Crystal  System  Functional  Remark  A_iso(³¹P) [MHz]  Anisotropic part of the ³¹P hyperfine tensor, (A∥ − a_iso)/2 [MHz]
zinc-blende GaP  S-for-P substitution next to a Ga-site vacancy, charge -1, spin 1/2, about Cs symmetry, nucleus: P with 4 Ga at 2.36 to 2.38 Å, 3.95 Å from the atom with the most spin, mean of 2 alike  HSE06  the isotropic part lacks core polarization  16.1  9.09